Computed values

Task: estimate the rev-vdW-DF2 result for a free-standing 2D crystal of GeBiSbTe4 (parallel bilayer, Te-on-Te stacking).
Answer: cell parameter a 4.274 Å, average nearest-neighbor distance ⟨dNN⟩ 3.002 Å, vertical distance between the top and bottom atoms 26.32 Å and center-to-center interlayer distance 15.10 Å

Q: What does PBEsol give for In2GaAlP4 in Pmm2?
A: The cell parameter a is 3.998 Å, the unit cell dimension b is 7.996 Å, the c-axis lattice parameter is 5.670 Å, the theoretical density is 4.126 g cm⁻³, the average nearest-neighbor distance ⟨dNN⟩ is 2.416 Å and the average distance d_avg from P to the 4 nearest atoms is 2.452 Å.

Q: What does PBE+D3(BJ) give for a sheet of WSSe (two layers, parallel, Se over S)?
A: The cell parameter a is 3.217 Å, the average nearest-neighbor distance ⟨dNN⟩ is 2.454 Å, the vertical distance between the top and bottom atoms is 10.10 Å and the center-to-center interlayer distance is 6.837 Å.

Q: What does PBE+D3(BJ) give for a free-standing 2D crystal of Cd2PCl (double layer, interlayer rotation 180°, Cd–Cd eclipsed across the interface)?
A: The cell parameter a is 4.299 Å, the average nearest-neighbor distance ⟨dNN⟩ is 2.547 Å, the vertical distance between the top and bottom atoms is 11.08 Å and the center-to-center interlayer distance is 7.269 Å.

Q: What does PBEsol give for Zr3CN in R32, #155?
A: The cell parameter a is 5.658 Å, the c-axis lattice parameter is 15.78 Å, the theoretical density is 6.825 g cm⁻³, the average nearest-neighbor distance ⟨dNN⟩ is 2.273 Å and the average distance d_avg from Zr to the 4 nearest atoms is 2.291 Å.

Q: What does PBE give for TmFe2Ge2 in I4/mmm, #139?
A: The cell parameter a is 3.922 Å, the c-axis lattice parameter is 10.55 Å, the theoretical density is 8.711 g cm⁻³, the average nearest-neighbor distance ⟨dNN⟩ is 2.508 Å and the average distance d_avg from Ge to the 5 nearest atoms is 2.419 Å.

Q: What does rev-vdW-DF2 give for a free-standing 2D crystal of WSe2 (tungsten(IV) selenide) (2L, θ = 180°, Se atop W)?
A: The cell parameter a is 3.300 Å, the average nearest-neighbor distance ⟨dNN⟩ is 2.543 Å, the vertical distance between the top and bottom atoms is 9.952 Å and the center-to-center interlayer distance is 6.584 Å.

Q: What does PBE give for ordered Ta0.5Nb0.5C in P-6m2, #187?
A: The cell parameter a is 3.056 Å, the c-axis lattice parameter is 5.752 Å, the theoretical density is 10.63 g cm⁻³, the average nearest-neighbor distance ⟨dNN⟩ is 2.274 Å and the average distance d_avg from Nb to the 6 nearest atoms is 2.280 Å.